formula & system & functional & remark & result \\
\hline
surface reaction SiH$_{2}$CH$_{3}$_ads → CH$_{3}$_ads + SiH$_{2}$_ads on Mo$_{5}$Si$_{3}$(110), Si termination & - & RPBE//rev-vdW-DF2 & not checked against measurements & surface reaction energy ΔE, each adsorbate in its own cell 0.65 eV \\
amorphous SiO$_{2}$ surface bearing 4.1 OH groups per nm² & reaction Ru(tmm)(CO)3 → Ru(tmm)(CO)2* + CO (Ru(tmm)(CO)3 = tricarbonyl(trimethylenemethane)ruthenium) at a full inhibitor layer of CF3COOH (bound by CF3COOH + OH* → C2O2F3* + H2O; 3.4 per nm²), lateral cell area: 1.45 nm² & rev-vdW-DF2//r2SCAN+rVV10 & not checked against measurements; one patch of a glass that a learned potential made; the slab has a lower form & ΔE$_{r}$ for forming the adsorbed products from the non-interacting reactants 1.67 eV \\
bare Ru(0001) slab & reaction HfCl4 → HfCl3* + Cl* at a full inhibitor layer of trimethoxy(propyl)silane (bound by Si(nPr)(OMe)3 → SiC6H15O3* + ½ H2; 1.9 per nm²), lateral cell area: 1.57 nm² & r2SCAN+rVV10 & not checked against measurements; the inhibitors move aside, over an unknown barrier & ΔE$_{r}$ for forming the adsorbed products from the non-interacting reactants -2.17 eV \\
Br-covered Ir(111) (1.0 Br atoms per nm² on the terrace) & etch step *IrBr2 + *Br → IrBr3(g) (the Ir is an adatom, and takes Br from the terrace), lateral cell area of 1.02 nm² & r2SCAN+rVV10 & not checked against measurements; the open-shell product is less sure & reaction energy including product desorption 5.32 eV; ΔE$_{des}$ of the volatile product from its most stable adsorbed configuration located 5.17 eV \\
the reaction SiH3OC(CF3)(CHC(CF3)(O))* → hfac* + SiH3* on Cu(111) & hfac: hexafluoroacetylacetonate & optB88-vdW//rev-vdW-DF2 & not checked against measurements & surface reaction energy ΔE, each adsorbate in its own cell 0.21 eV \\
the reaction CH3C* → CH2C* + H* on Si-terminated MnP-type RhSi(011) (axes b < a < c) & - & optB88-vdW//rev-vdW-DF2 & not checked against measurements & surface reaction energy ΔE, each adsorbate in its own cell -0.03 eV \\
O$_{3}$(a) → O$_{2}$(a) + O(a) on the Rh(111) surface with a preadsorbed chlorine density of 4.0 atoms/nm² & simulation cell of 1.01 nm² in the surface plane & RPBE//rev-vdW-DF2 & not checked against measurements; an adsorbed state may be short-lived; it may split as it lands & surface reaction energy ΔE, each adsorbate in its own cell -2.14 eV \\
*HN(CH$_{3}$)$_{2}$ → *N(CH$_{3}$)$_{2}$ + *H over Mo(110) & - & rev-vdW-DF2 & not checked against measurements & surface reaction energy ΔE, each adsorbate in its own cell -0.75 eV \\